{"compound": "Cs-Rb-Cd-Pb compound Cs₃RbCd₂Pb₂", "space_group": "Pm", "method": "LDA", "remark": "doubtful: the gap is so narrow that the bands may be crossed or inverted", "calculated band gap [eV]": 0.06}